Computed values

Formula  Symmetry  System  Theory  Result
TiSn3O8  P2/c  -  G0W0 from r2SCAN  calculated excess of the least direct gap over the band gap by G0W0, before the exciton 0.00 eV
La6MgAl3AsSe13  P3  neutral vacancy on the Se sublattice (V_Se), selenium-rich environment  DFT (r2SCAN)  formation energy 3.62 eV